InGaB2N4 (Amm2), +3.6% uniaxial strain along [010]
functional: PBEsol
volume: 9 Å³/atom

hexagonal CuAl (P6/mmm)
functional: PBEsol
lowest optical phonon at the zone centre (negative if imaginary): 70.62 cm⁻¹

HfAl5 (Cmmm)
functional: PET-OMat-S (machine-learned potential)
lowest optical phonon at the zone centre (negative if imaginary): 151.0 cm⁻¹

cubic MnRh2Ga (Fm-3m)
functional: optPBE-vdW
density of states within about 0.2 eV of the Fermi level: 0.689 states/eV per atom
mean Fermi velocity: 2.192 10⁵ m/s
spin polarisation near the Fermi level: 81.77 %
largest spin moment on one atom: 3.447 μB

rhombohedral Lu5C (R-3m)
functional: r2SCAN
volume: 25 Å³/atom

tetragonal ordered AlAs0.25Sb0.75 (I-42m)
functional: PET-OMat-S (machine-learned potential)
shear modulus (Hill average): 30.58 GPa
Young's modulus (Hill average): 76.74 GPa
elastic constant C11: 80.08 GPa
elastic constant C12: 38.03 GPa
elastic constant C13: 38.20 GPa
elastic constant C33: 79.95 GPa

rhombohedral BaNi3 (R-3m), -1% uniaxial strain along [0001]
functional: HSE06
lowest optical phonon at the zone centre (negative if imaginary): -166.5 cm⁻¹

rhombohedral NaGeP (R3m)
functional: vdW-DF
remark: without LO-TO splitting
top optical phonon: 342 cm-1